| Compound | Method | Remark | Activation energy for migration of the S–vacancy pair on Cu sites [eV] |
|---|---|---|---|
| S diffusion in bulk fcc Cu | RPBE | the same calculation in r2SCAN missed its lab check | 0.64 |